We ran HSE06+SOC on In0.5Ga0.5P/AlAs0.875P0.125 on In0.6875Al0.3125P(001) and found that its CBO (AlAs₀.₈₇₅P₀.₁₂₅ − In₀.₅Ga₀.₅P) is -0.061 eV, its VBO (In₀.₅Ga₀.₅P − AlAs₀.₈₇₅P₀.₁₂₅) is 0.139 eV, its calculated E_g(In₀.₅Ga₀.₅P) is 1.722 eV and its calculated E_g(AlAs₀.₈₇₅P₀.₁₂₅) is 1.799 eV.